ordered Ba$_{0.75}$Sr$_{0.25}$PdTe [C2] was studied in optB88-vdW (remark: doubtful: it includes the strain energy of another functional's geometry), where its alloy formation enthalpy from the I41md parent compounds BaPdTe and SrPdTe equals 4.984 meV per atom.